DFT results

| Compound | Space group | Theory | Volume [Å³/atom] |
|---|---|---|---|
| Cs4NaLiCo2F12 | R3m, No. 160 | r2SCAN | 16.4 |